Computed values

| Compound | Space group | System | Functional | Remark | Result |
|---|---|---|---|---|---|
| diamond cubic elemental silicon | - | vanadium interstitial neighboring a substitutional Au dopant, charge +1, spin 1/2, about C2v symmetry, nucleus: V with 9 Si at 2.43 to 2.77 Å and 1 Au at 2.75 Å, part of the defect and with the most spin | HSE | not checked against measurements; the ground state is unsure; may be spin-contaminated | quadrupole coupling eQVzz/h of ⁵¹V 3.68 MHz; field-gradient asymmetry η 0.31 |
| monoclinic HfO2 | P21/c | vanadium (V, which isn't a vacancy) on Hf's site, charge 0, spin 1/2, about C1 symmetry, nucleus: V with 7 O at 1.84 to 2.34 Å, part of the defect and with the most spin | DD-PBE0 on HSE06 geometries | not checked against measurements | quadrupole coupling eQVzz/h of ⁵¹V 10.8 MHz |
| cubic boron nitride | - | vanadium substituting for B, charge -1, spin 3/2, about C3v symmetry, nucleus: V with 4 N at 1.85 to 1.86 Å, part of the defect and with the most spin | r2SCAN on HSE06 geometries | not checked against measurements | quadrupole coupling eQVzz/h of ⁵¹V 8.49 MHz |